Simulation summary

Compound  System  Theory  Remark  Result
Si(001)–SiO2 interface  O atom (bonded to 2 Si at 1.62 Å with an angle of 128°; 3.6 Å from the defect's centre; 2.8 Å into the amorphous SiO2 from the interface) at a Si dangling bond (backed by three Si, a model of the Pb1 centre) with Al in place of the Si (charge 0; 0.8 Å into the Si from the interface) in a stack  PBEsol ΔSCF on HSE06 geometries  atoms' shifts narrowly missed their lab check; one small model of the interface  O 1s BE shift vs. the same atom without the defect 0.06 eV; O 1s binding-energy shift excluding final-state screening, vs. the same atom with no defect 0.10 eV; screening part of the defect-induced O 1s core-level shift (same atom, with vs. without the defect) -0.04 eV
amorphous indium zinc oxide with an atomic In:Zn ratio of 1:2  O atom (neighbours Zn at 1.94 Å (which has 4 O), Zn at 2.06 Å (4 O), Zn at 2.07 Å (4 O), In at 2.19 Å (5 O); 1.76 Å from the defect) at an O vacancy holding one H (charge +1; as H on metal; the missing O was bonded to 2 In and 2 Zn; nearest metals Zn at 1.9 Å, In at 2.0 Å, Zn at 2.3 Å, In at 2.4 Å and Zn at 3.3 Å)  r²SCAN ΔSCF  not checked against measurements; a learned potential made the glass; without the cell's charged background, about 0.2 eV higher per unit of positive charge  O 1s core-level binding energy shift relative to the O average in the defect-free film 0.07 eV
hydroxylated (001) surface of monoclinic HfO2 with 7.6 bridging OH groups per nm²  O atom (bonded to C, and to Hf of the surface) of intact adsorbed acetylacetone (enol), adsorbed at a surface density of 0.95 × 10¹⁴ per cm²  r²SCAN ΔSCF on r²SCAN+rVV10 geometries  not checked against measurements; at best metastable, as a reacted form is lower  ΔBE(O 1s) relative to gas-phase acacH (O bonded to C) -0.27 eV; initial-state part of the O 1s shift (relative to O bonded to C in gaseous Hacac) 1.08 eV; final-state relaxation contribution to the O 1s core-level shift, referenced to O bonded to C in the free Hacac molecule -1.35 eV
amorphous HfO2 film on a monolayer of WSe2  O atom (bonded to 2 Hf at 1.95 to 1.99 Å with an angle of 108°; 4.0 Å from the defect's centre; 0.8 Å into the amorphous HfO2 from the interface) at a Se vacancy with added 2 H (charge -1; spin moment 1 μB; 2.0 Å into the monolayer WSe2 from the interface) in a stack  HSE06 ΔSCF on HSE06+D3(BJ) geometries  atoms' shifts narrowly missed their lab check; one small model of the interface; the mean of any spin-split line  O 1s BE shift vs. the same atom without the defect 0.10 eV